Simulation summary

At the DFT (LDA) level, UAgGa [#194] shows a density of states within about 0.2 eV of the Fermi energy of 1.591 states/eV per atom, a DOS spin polarization near E_F of 42.33 % and a highest spin moment of any atom of 2.373 μB.
At the DFT-PBEsol level, CdMn₂Rh₃ [#123] shows a density of states within about 0.2 eV of the Fermi energy of 0.831 states/eV per atom, a DOS spin polarization near E_F of 66.21 % and a highest spin moment of any atom of 3.168 μB.
According to rev-vdW-DF2, HfNbVTe₆ [#156] has a density of states within about 0.2 eV of the Fermi energy of 0.662 states/eV per atom, a DOS spin polarization near E_F of 32.02 % and a highest spin moment of any atom of 1.335 μB.
At the DFT (LDA) level, SnSeTe [C2/m] (remark: doubtful: the average over energy may be far from the value at the Fermi level itself, and can even change the other way) shows a density of states within about 0.2 eV of the Fermi energy of 0.415 states/eV per atom.
According to r2SCAN+rVV10, W₃Pb [#223] (biaxially strained by +0.5% in the (111) plane) has a density of states within about 0.2 eV of the Fermi energy of 0.556 states/eV per atom, a ΔE vs. the undeformed cell of 0.828 meV per atom and a mean biaxial stress (tension positive) of 1.571 GPa.
According to r2SCAN+D4, Cu₃In₂Ag [#38] has a density of states within about 0.2 eV of the Fermi energy of 0.233 states/eV per atom.
At the DFT-PBEsol level, Co₃Pt₄Cu [#123] shows a density of states within about 0.2 eV of the Fermi energy of 0.961 states/eV per atom, a DOS spin polarization near E_F of -56.33 %, a G_Hill of 111.5 GPa, a Hill Young's modulus E_H of 290.2 GPa, a second-order elastic constant C11 of 447.4 GPa and a second-order elastic constant C12 of 115.5 GPa.
At the DFT (LDA) level, Ba₂NbMoO₆ [#225] (remark: not the ground state) shows a density of states within about 0.2 eV of the Fermi energy of 0.369 states/eV per atom and a highest spin moment of any atom of 0.053 μB.
At the BEEF-vdW level, BaZn₂Bi₂ [#139] (+1.5% strain along [110], no Poisson relaxation) shows a density of states within about 0.2 eV of the Fermi energy of 0.288 states/eV per atom and a σ (uniaxial, tension positive) of 0.667 GPa.
At the r2SCAN+rVV10 level, LaFe₂CoC [#123] shows a density of states within about 0.2 eV of the Fermi energy of 0.677 states/eV per atom, a DOS spin polarization near E_F of -82.00 % and a highest spin moment of any atom of 2.580 μB.
According to optB88-vdW, CrFeH [#51] (biaxially strained by +1.5% in the (100) plane) has a density of states within about 0.2 eV of the Fermi energy of 0.833 states/eV per atom, a ΔE vs. the undeformed cell of 6.043 meV per atom and a mean biaxial stress (tension positive) of 7.758 GPa.
At the DFT-r2SCAN level, CuAlOSe [P4/nmm] shows a density of states within about 0.2 eV of the Fermi energy of 0.197 states/eV per atom.
According to DFT-r2SCAN, Y₃ScGeBiSe₂ [#6] has a density of states within about 0.2 eV of the Fermi energy of 0.273 states/eV per atom.
At the DFT-HSE06 level, Nb₄Ga₃ [#191] shows a density of states within about 0.2 eV of the Fermi energy of 0.482 states/eV per atom.
According to DFT-PBEsol, AlGaTe2 [P4/nmm] (remark: doubtful: the k-mesh, or the interpolation on it, may be too coarse) has a density of states within about 0.2 eV of the Fermi energy of 0.419 states/eV per atom.
According to DFT-r2SCAN, Sn2CdBi2 [I4/mmm] has a density of states within about 0.2 eV of the Fermi energy of 0.506 states/eV per atom.